Calculated properties

Task: estimate the DFT (r2SCAN) result for BaMg$_2$AuGe [I4mm].
Answer: formation energy per atom -0.62 eV atom⁻¹

Task: estimate the r²SCAN+rVV10 result for Rb6CaCl8 [R-3].
Answer: formation energy per atom -2.38 eV atom⁻¹

Q: What does DFT (r2SCAN) give for HfIr2Si2 [P4/nmm]?
A: The formation energy per atom is -0.92 eV atom⁻¹.

Q: What does DFT (r2SCAN) give for Ca2Pt3Zn4In [P-4m2]?
A: The formation energy per atom is -0.67 eV atom⁻¹.

Task: estimate the r²SCAN+rVV10 result for KHF [C2/m].
Answer: formation energy per atom -1.93 eV atom⁻¹

Task: estimate the DFT (r2SCAN) result for CaMgAg4 [F-43m].
Answer: formation energy per atom -0.20 eV atom⁻¹

Task: estimate the r²SCAN+rVV10 result for NaCeAgSe$_3$ [P2$_1$/m].
Answer: formation energy per atom -1.30 eV atom⁻¹

Task: estimate the r²SCAN+U result for NaCuPtO4 [C2/m].
Answer: formation energy per atom -0.98 eV atom⁻¹

Q: What does DFT (r2SCAN) give for BaCu$_2$Ge$_2$O$_7$ [Pnma]?
A: The formation energy per atom is -1.77 eV atom⁻¹.

Q: What does DFT (r2SCAN) give for KPdNp2S4 [Cmcm]?
A: The formation energy per atom is -1.73 eV atom⁻¹.

Task: estimate the r²SCAN+U result for FeVO4 [C2/m].
Answer: formation energy per atom -2.04 eV atom⁻¹
Experimentally, FeVO4 (P-1) has a formation enthalpy of -277.72 kcal/mol (298 K).

Task: estimate the r²SCAN+rVV10 result for Rb$_4$RhSbCl$_{12}$ [P4/mmm].
Answer: formation energy per atom -1.63 eV atom⁻¹

Q: What does DFT (r2SCAN) give for AcZrAsO$_2$ [Cmcm]?
A: The formation energy per atom is -2.93 eV atom⁻¹.

Task: estimate the DFT (r2SCAN) result for Rb$_2$Li$_3$AlO$_4$ [Ibam].
Answer: formation energy per atom -2.22 eV atom⁻¹

Task: estimate the DFT (r2SCAN) result for Zr$_2$Pd$_2$GaSb [I-42d].
Answer: formation energy per atom -0.85 eV atom⁻¹

Q: What does DFT (r2SCAN) give for Co$_2$SnGe [P2$_1$/c]?
A: The formation energy per atom is 0.05 eV atom⁻¹.

Q: What does r²SCAN+rVV10 give for Y$_7$P$_3$ [P6$_3$mc]?
A: The formation energy per atom is -1.05 eV atom⁻¹.

Q: What does DFT (r2SCAN) give for La2FeSi2 [C2/m]?
A: The formation energy per atom is -0.58 eV atom⁻¹.

Q: What does DFT (r2SCAN) give for UNiZn [P-62m]?
A: The formation energy per atom is -0.20 eV atom⁻¹.

Q: What does r²SCAN+rVV10 give for C$_{19}$H$_{15}$BBrNO$_2$ [P-1]?
A: The formation energy per atom is -0.17 eV atom⁻¹.

Task: estimate the DFT (r2SCAN) result for Li$_3$Y$_2$AcS$_6$ [C2/m].
Answer: formation energy per atom -2.08 eV atom⁻¹

Task: estimate the r²SCAN+rVV10 result for TbPo [Fm-3m].
Answer: formation energy per atom -1.17 eV atom⁻¹

Q: What does r²SCAN+rVV10 give for SrCa$_2$MgBr$_8$ [P2/m]?
A: The formation energy per atom is -2.14 eV atom⁻¹.

Q: What does DFT (r2SCAN) give for Nb8Rh [I4/mmm]?
A: The formation energy per atom is -0.16 eV atom⁻¹.